{"formula": "Ge3Si7", "sg": "R3m", "case": "biaxially strained by -1.6% in the (010) plane", "xc": "PBEsol", "V/N [A^3/atom]": 20.4}
{"formula": "Cd2SnSe2Te", "sg": "I4/mmm", "xc": "PBE", "N(E) within ~0.2 eV of EF [states/eV per atom]": 0.225}
{"formula": "Al3Ga2As3Sb2", "sg": "R3m", "xc": "r²SCAN", "V/N [A^3/atom]": 25.3}
{"formula": "Mg2Zn3Se2Te3", "sg": "R3m", "xc": "PBEsol+U", "computed minimum direct band gap [eV]": 0.728}